DFT results

r2SCAN run on Ca2ScAlS5 [Cmc21], at 600 K finished: frequency below which heat is carried (50%) = 82 cm-1, frequency below which heat is carried (90%) = 265 cm-1
r2SCAN run on Pt2Si [I4/mmm], at 300 K finished: frequency below which heat is carried (50%) = 94 cm-1, frequency below which heat is carried (90%) = 142 cm-1
r2SCAN+rVV10 run on RbFeSe₂ [C2/c], calculated at 300 K finished: frequency below which heat is carried (50%) = 42 cm-1, frequency below which heat is carried (90%) = 212 cm-1
r2SCAN+U run on double perovskite Mn₂FeSbO₆, calculated at 600 K finished: frequency below which heat is carried (50%) = 66 cm-1, frequency below which heat is carried (90%) = 293 cm-1
r2SCAN+rVV10 run on K₆MnTe₄ [P6₃mc], calculated at 300 K finished: frequency below which heat is carried (50%) = 23 cm-1, frequency below which heat is carried (90%) = 63 cm-1
r2SCAN+rVV10 run on NaSmTe₂ [R3̄m], calculated at 300 K finished: frequency below which heat is carried (50%) = 48 cm-1, frequency below which heat is carried (90%) = 106 cm-1
r2SCAN+U run on FeAl(BO₃)₂ [R3̄], calculated at 300 K finished: frequency below which heat is carried (50%) = 135 cm-1, frequency below which heat is carried (90%) = 336 cm-1
r2SCAN run on Heusler Co₂FeGa, calculated at 300 K finished: frequency below which heat is carried (50%) = 165 cm-1, frequency below which heat is carried (90%) = 242 cm-1
r2SCAN run on Ti8C5 [R-3m], at 600 K finished: frequency below which heat is carried (50%) = 134 cm-1, frequency below which heat is carried (90%) = 211 cm-1
r2SCAN+rVV10 run on Ag2BeSnTe4 [I-42m], at 300 K finished: frequency below which heat is carried (50%) = 25 cm-1, frequency below which heat is carried (90%) = 58 cm-1
r2SCAN run on BaLa2(Te3O8)(TeO3)2 [C2/c], at 300 K finished: frequency below which heat is carried (50%) = 32 cm-1, frequency below which heat is carried (90%) = 197 cm-1
r2SCAN run on Y₃AuS₆ [P1̄], calculated at 300 K finished: frequency below which heat is carried (50%) = 41 cm-1, frequency below which heat is carried (90%) = 115 cm-1
r2SCAN run on BaBOF₃ [P2₁/c], calculated at 300 K finished: frequency below which heat is carried (50%) = 71 cm-1, frequency below which heat is carried (90%) = 509 cm-1
r2SCAN+rVV10 run on Cr₂Te₂BrCl [Pmm2], calculated at 300 K finished: frequency below which heat is carried (50%) = 48 cm-1, frequency below which heat is carried (90%) = 101 cm-1
r2SCAN run on BaIn₂Si₃O₁₀ [P2₁/m], calculated at 600 K finished: frequency below which heat is carried (50%) = 53 cm-1, frequency below which heat is carried (90%) = 233 cm-1
r2SCAN run on Ba₂YCu₅S₆ [C2/m], calculated at 300 K finished: frequency below which heat is carried (50%) = 38 cm-1, frequency below which heat is carried (90%) = 101 cm-1
r2SCAN run on Ba₇Pt(BO₃)₆ [R3̄], calculated at 300 K finished: frequency below which heat is carried (50%) = 38 cm-1, frequency below which heat is carried (90%) = 100 cm-1
r2SCAN+U run on Tl₂Nb₆VCl₁₈ [R3̄], calculated at 300 K finished: frequency below which heat is carried (50%) = 61 cm-1, frequency below which heat is carried (90%) = 211 cm-1
r2SCAN run on SrCaPb [Pnma], calculated at 300 K finished: frequency below which heat is carried (50%) = 34 cm-1, frequency below which heat is carried (90%) = 64 cm-1
r2SCAN run on CaAu₂F₈ [P4/mcc], calculated at 300 K finished: frequency below which heat is carried (50%) = 30 cm-1, frequency below which heat is carried (90%) = 192 cm-1
r2SCAN run on Na₄Ga₃Si₃O₁₂Br [P4̄3n], calculated at 300 K finished: frequency below which heat is carried (50%) = 35 cm-1, frequency below which heat is carried (90%) = 89 cm-1
r2SCAN+U run on Mn(PO₄)F [P1̄], calculated at 600 K finished: frequency below which heat is carried (50%) = 90 cm-1, frequency below which heat is carried (90%) = 310 cm-1
r2SCAN run on americium arsenate [I4₁/a], calculated at 600 K finished: frequency below which heat is carried (50%) = 51 cm-1, frequency below which heat is carried (90%) = 217 cm-1
r2SCAN run on Na3La9O3(BO3)8 [P-62m], at 600 K finished: frequency below which heat is carried (50%) = 52 cm-1, frequency below which heat is carried (90%) = 272 cm-1
r2SCAN run on VPd3 [Pm-3m], at 600 K finished: frequency below which heat is carried (50%) = 86 cm-1, frequency below which heat is carried (90%) = 156 cm-1
r2SCAN run on NiInCr₄Se₈ [F4̄3m], calculated at 600 K finished: frequency below which heat is carried (50%) = 44 cm-1, frequency below which heat is carried (90%) = 110 cm-1
r2SCAN run on ordered Mg₀.₅Hg₀.₅S [Cm], calculated at 300 K finished: frequency below which heat is carried (50%) = 91 cm-1, frequency below which heat is carried (90%) = 148 cm-1
r2SCAN+rVV10 run on Tb7CoI12 [R-3], at 600 K finished: frequency below which heat is carried (50%) = 20 cm-1, frequency below which heat is carried (90%) = 55 cm-1
r2SCAN run on Ag₂MgSiSe₃S [Cm], calculated at 300 K finished: frequency below which heat is carried (50%) = 30 cm-1, frequency below which heat is carried (90%) = 134 cm-1
r2SCAN+U run on BaSrMn₂O₆ [P6₃/mmc], calculated at 300 K finished: frequency below which heat is carried (50%) = 92 cm-1, frequency below which heat is carried (90%) = 342 cm-1
r2SCAN run on V3B4 [Immm], at 600 K finished: frequency below which heat is carried (50%) = 156 cm-1, frequency below which heat is carried (90%) = 256 cm-1
r2SCAN run on ThCu2P2 [P-3m1], at 600 K finished: frequency below which heat is carried (50%) = 63 cm-1, frequency below which heat is carried (90%) = 103 cm-1